Calculated properties

We ran rev-vdW-DF2 on Rb2NaRhH6 (space group P-3m1) and found that its enthalpy of formation is -0.34 eV/atom.
We ran MACE-MPA-0 (machine-learned potential) on ScPt2Zn (space group I4/mmm) (uniaxially strained by -1.5% along [100]) and found that its volume is 16.0 Å^3/atom.